Computed values

crystal & space group & system & functional & remark & result \\
\hline
rhombohedral RbAlC₂O₆ & R3̄ & - & DFT-PBEsol & without LO-TO splitting & top optical phonon 1439 cm-1 \\
monoclinic Sr₂CaPbTe₄ & P2/m & - & BEEF-vdW & - & theoretical smallest direct gap 2.253 eV \\
rhombohedral ordered Mg₀.₂Cd₀.₈S & R3m & (112̄0)-plane biaxial strain: -3.6%, cell clamped out of plane & DFT-r2SCAN & - & lowest optical phonon at the zone centre (negative if imaginary) 24.71 cm⁻¹ \\
rhombohedral PbZn₃Se₃Te & R3m & - & r2SCAN+rVV10 & - & energy of formation -0.6 eV/atom \\